Calculated properties

| Crystal | Space group | Case | Method | Remark | Result |
|---|---|---|---|---|---|
| antipolar orthorhombic (Pbca) ZrO2 with Sc on 6.25% of the cation sites and compensating vacancies on 1.56% of the O sites | - | clamped to the polar phase's (001) plane at +1% biaxial strain, in its own lowest orientation, one quasi-random Zr30Sc2O63 cell | r²SCAN+rVV10 | - | mean Bader charge on Sc atoms 2.12 e; mean Bader charge on Zr atoms 2.69 e; mean Bader charge on O atoms -1.35 e |
| wurtzite AlN co-doped with Ca (8.33% of cation sites) and Si (8.33% of cation sites) | - | (0001) film, -2% epitaxial strain, one Al40Ca4Si4N48 SQS supercell, single-domain state | r²SCAN | not checked against measurements | piezoelectric stress coefficient e33 1.08 C/m²; piezoelectric stress coefficient e31 -0.61 C/m²; piezoelectric stress coefficient e15 -0.51 C/m²; e31,f -0.93 C/m² |
| gaseous InF(OH) | - | name: fluoro(hydroxo)indium | ωB97X-D3(BJ) | - | In–F distance 1.961 Å; In–O distance 1.999 Å; θ_F-In-O 115 deg |
| Mo3Al | Pm-3n | interstitial Cl | PBEsol + defect scattering theory | not checked against measurements | Δρ0/c in the dilute limit 44.9 μΩ cm per at.% |
| the reaction SiBr3N(CH3)2* → N(CH3)2* + SiBr3* on Si-terminated TiSi(210) (axes b < c < a) | - | - | harmonic transition-state theory on RPBE//rev-vdW-DF2 | - | log₁₀(k_−1/s⁻¹), reverse step, per site with θ = 1 for each reacting adsorbate, T = 300 °C -7.2; log10 of the reactive sticking probability at 300 °C -21.1 |
| bcc Mo Σ9(114)[1-10] STGB (interstitial H at the boundary) | - | one H atom per 0.21 nm² of GB area, tension normal to the GB at 0 K, lateral lattice parameters fixed, 36-site bicrystal, minimum width 4.5 Å, GB spacing 14 Å | r²SCAN | not checked against measurements; too small to tell from the scatter between runs | ideal tensile strength change vs. pristine GB 1.7 % |
| *BBB → *B2 + *B on the Co/Si-terminated CoSi(100) facet | - | - | rev-vdW-DF2 | this method missed its lab check; the surface itself rearranges; an adsorbed atom has sunk below the surface; the saddle has no imaginary mode on a rigid slab | transition-state energy relative to the adsorbed reactant 0.96 eV |
| otherwise hydrogen-terminated Si(110) surface | - | loss peak (mostly the Si-H stretch of SiH bonded to three Si) in the infrared difference spectrum (after less before, reacting groups only, field normal to the surface, 20 cm-1 line width) of the step SiH2Cl2(g) → SiHCl2* + H* (at two bonded surface atoms (bare Si and bare Si)), cell area 1.3 nm² | r²SCAN+rVV10 | not checked against measurements; this method's intensities are noisy on Si and Ge, and weak ones by twofold or more; the product may have lower forms | infrared (IR) absorption intensity lost per simulation cell, as for one line of the same height 17 km/mol |
| bare NiAl(110) | - | surface Ni atom (bonded to 6 Al and 4 Ni, and to Al of the adsorbate; 0.2 Å below the adsorbate-free surface's top heavy atom) beside intact adsorbed AlCl3, coverage 1.08 per nm² | RPBE ΔSCF on r²SCAN+rVV10 geometries | its lab check passed, but had no case like this | Ni 2p3/2 BE (vs. EF, one-point calibration to experiment) 853.20 eV; Ni 2p3/2 binding energy shift relative to the substrate peak 0.32 eV |
| the aqueous equilibrium [Ti(H2O)6]³⁺ + NH3 ⇌ [Ti(NH3)(H2O)5]³⁺ + H2O | - | - | r²SCAN-D4/SMD//B3LYP-D4 with no outer waters | the same calculation in ωB97M-V/SMD missed its lab check; the method's mean absolute error on like measurements is 8.8 log units | log10 of the complex formation constant at 25 °C 4.4 |
| Si–Ar pair (neutral atoms, isolated) | - | for the lowest-energy unrestricted determinant found | scalar-relativistic r²SCAN | - | 2M_S at R = 2.6 Å 2; 2M_S at R = 2.8 Å 2 |
| reaction 3 Mo(N(CH3)2)4(g) + SiCl4(g) → Mo3Si(s) + 12 CH3NCH2(g) + 4 H2(g) + 4 HCl(g) | - | - | ωB97M(2) with measured sublimation enthalpies and rev-vdW-DF2's formation energy of the solid | the same calculation in ωB97M-V missed its lab check | change in enthalpy on reaction, ΔH, at 298 K 8.68 eV |
| BN | No. 216 | boron–nitrogen divacancy (Vac(B)–Vac(N)), ground-state configuration in each charge state | DD-r²SCAN | not checked against measurements | defect relaxation volume for q = 0 3.8 Å^3; formation energy sensitivity to equibiaxial tensile strain in the (001) plane for the defect with charge 0, ∂E_form/∂ε -151 meV/%; strain derivative of the defect formation energy for uniaxial stress along [110] (tensile strain positive), charge state 0, minimum over defect orientations -137 meV/%; highest slope of formation energy vs. tensile strain among defect orientations, uniaxial stress along [110], charge 0 -16 meV/% |
| pristine TiN(100) | - | reaction [C2H5O]* + Hf(NMe2)4 → NMe2* + [C2H5O]Hf(NMe2)3 (Hf(NMe2)4 = tetrakis(dimethylamido)hafnium) at a full inhibitor layer of ethanol (bound by EtOH → C2H5O* + ½ H2; 6.7 per nm²), less one molecule per cell,, cell footprint 1.78 nm², gas pressure set to 10 Pa | transition-state theory on rev-vdW-DF2//r²SCAN+rVV10 | not checked against measurements; other bonds change too; with estimated vibrations | log10(k_rev/s⁻¹) at 250 °C -8.8 |
| amorphous HfO2 with a surface OH density of 6.7 nm⁻² | - | C atom (bonded to 2 H and 2 C; one of 2 alike) of intact adsorbed trimethyl(pyrrolidino)silane, adsorption density 0.84 nm⁻² | r²SCAN ΔSCF on r²SCAN+rVV10 geometries | not checked against measurements; one small patch, and a learned potential made the glass | core-level C 1s binding-energy shift (relative to C bonded to 2 H and 2 C in gaseous SiMe3(NC4H8)) -0.88 eV; initial-state part of the C 1s shift (relative to C bonded to 2 H and 2 C in gaseous SiMe3(NC4H8)) 0.31 eV; final-state (screening) part of the C 1s shift (relative to C bonded to 2 H and 2 C in gaseous SiMe3(NC4H8)) -1.19 eV |
| zinc blende GeSi | No. 216 | copper in an interstitial position (Cu(i)), ordered approximant, net defect charge +1 e, 1×10²⁶ defects/m³, e-ph scattering omitted | r²SCAN + T-matrix and Boltzmann transport | this method missed its lab check on dopants that give free carriers; the real, disordered material conducts heat much less well; rough, as an atom is too loosely held to be harmonic | mean defect-induced phonon scattering rate at 0.5 THz 0.014 ns⁻¹; mean defect-induced phonon scattering rate at 1 THz 0.53 ns⁻¹; mean defect-induced phonon scattering rate at 1.5 THz 29 ns⁻¹; mean defect-induced phonon scattering rate at 2 THz 97 ns⁻¹; mean defect-induced phonon scattering rate at 3 THz 51 ns⁻¹; mean defect-induced phonon scattering rate at 4 THz 42 ns⁻¹ |